First-principles data

formula, space group, system, method, surface formation energy [J/m^2]
Ca₂Sn₃O₈, C2/m, (100)-oriented surface, r2SCAN, 0.85
La₂Co₂O₃Te₂, I4/mmm, (103)-oriented surface, r2SCAN, 0.64
La₂Ni₄AlSi₃, P4mm, "(001)-oriented surface, non-spin-polarized", r2SCAN, 1.23
Ca₃PBr₃, Pm3̄m, (110)-oriented surface, r2SCAN+rVV10, 0.62
SrIn₂I₈, C2/m, (100)-oriented surface, r2SCAN+rVV10, 0.13
ZnHfO₃, R3̄c, (101̄4)-oriented surface, r2SCAN, 1.38
Mn₂Ge, P6₃/mmc, (101̄0)-oriented surface, r2SCAN, 1.32
ScNi4Si, Cmmm, "(041) surface, no spin", r2SCAN, 2.14